DFT results

compound & space group & system & theory & remark & result & measured \\
\hline
orthorhombic bismuth indium oxide BiInO$_4$(010) & #65 & - & HSE06, as a correction to r2SCAN+rVV10 & - & HSE06 ionisation potential (IP) 8.75 eV; depth of the HSE06 conduction band edge below the vacuum level at the most stable surface 7.65 eV & - \\
tetragonal NaBiW$_2$O$_8$ (sodium bismuth tungstate) & #82 & (112) face & HSE06, as a correction to r2SCAN+rVV10 & - & HSE06 ionisation potential (IP) 7.95 eV; depth of the HSE06 conduction band edge below the vacuum level at the most stable surface 3.76 eV & - \\
Li2NiOF2 & P4/nmm & (001) surface & HSE06, as a correction to r2SCAN+rVV10 & - & HSE06 ionisation potential (IP) 5.09 eV; depth of the HSE06 conduction band edge below the vacuum level at the most stable surface 0.37 eV & - \\
monoclinic ordered CuInSe$_{1.5}$S$_{0.5}$(110) & #5 & - & HSE06, as a correction to r2SCAN+rVV10 & - & HSE06 ionisation potential (IP) 5.68 eV; depth of the HSE06 conduction band edge below the vacuum level at the most stable surface 4.62 eV & - \\
tetragonal CuGeInS$_4$(001) & #82 & - & HSE06, as a correction to r2SCAN+rVV10 & - & HSE06 ionisation potential (IP) 6.04 eV; depth of the HSE06 conduction band edge below the vacuum level at the most stable surface 4.09 eV & - \\
monoclinic magnesium mercury selenide MgHg$_2$Se$_3$(010) & #9 & - & HSE06, as a correction to r2SCAN+rVV10 & - & HSE06 ionisation potential (IP) 6.20 eV; depth of the HSE06 conduction band edge below the vacuum level at the most stable surface 5.15 eV & - \\
ilmenite sodium antimonate(0001) & #148 & atoms: as cut & HSE06, as a correction to r2SCAN & - & HSE06 ionisation potential (IP) 5.42 eV; electron affinity χ calculated with HSE06 0.66 eV & - \\
monoclinic lithium copper selenide LiCuSe$_2$(010) & #14 & - & HSE06, as a correction to r2SCAN+rVV10 & about 0.8 eV more on a face of like energy & HSE06 ionisation potential (IP) 4.78 eV; depth of the HSE06 conduction band edge below the vacuum level at the most stable surface 3.63 eV & - \\
tetragonal strontium gallium oxide Sr$_3$Ga$_2$O$_6$(001) & #139 & - & HSE06, as a correction to r2SCAN+rVV10 & - & HSE06 ionisation potential (IP) 5.06 eV; depth of the HSE06 conduction band edge below the vacuum level at the most stable surface 2.03 eV & - \\
monoclinic aluminum niobate(001) & #12 & - & HSE06, as a correction to r2SCAN+rVV10 & - & HSE06 ionisation potential (IP) 8.32 eV; electron affinity χ calculated with HSE06 3.21 eV & - \\
double perovskite Cs2NaScCl6 & Fm-3m & (111) surface & HSE06, as a correction to r2SCAN+rVV10 & about 1.4 eV more on a face of like energy & HSE06 ionisation potential (IP) 6.71 eV; electron affinity χ calculated with HSE06 1.16 eV & - \\
orthorhombic TeO$_2$ (tellurium dioxide) & #19 & (011) face, against: SiC & HSE06, as a correction to r2SCAN & - & HSE06 ionisation potential (IP) 6.86 eV; electron affinity χ calculated with HSE06 2.59 eV & - \\
Rb2MgO2 & Ibam & (110) surface & HSE06, as a correction to r2SCAN+rVV10 & - & HSE06 ionisation potential (IP) 2.11 eV; electron affinity χ calculated with HSE06 -2.00 eV & - \\
γ-germanium telluride(100) & #62 & - & HSE06, as a correction to r2SCAN+rVV10 & - & HSE06 ionisation potential (IP) 4.39 eV; depth of the HSE06 conduction band edge below the vacuum level at the most stable surface 3.98 eV & GeTe (R3m): electron affinity = 4.2 eV (2e+20 carriers per cm³, from Al-Al2O3-GeTe junction, tunnelling) \\
double perovskite strontium nickel tungstate(100) & #87 & - & HSE06, as a correction to r2SCAN+U+rVV10 & about 0.9 eV less on a face of like energy & HSE06 ionisation potential (IP) 7.08 eV; depth of the HSE06 conduction band edge below the vacuum level at the most stable surface 2.75 eV & - \\
tetragonal strontium calcium titanium oxide Sr$_2$CaTi$_3$O$_9$(110) & #123 & atoms: as cut, against: water & HSE06, as a correction to r2SCAN+rVV10 & - & HSE06 ionisation potential (IP) 8.92 eV; electron affinity χ calculated with HSE06 5.55 eV & - \\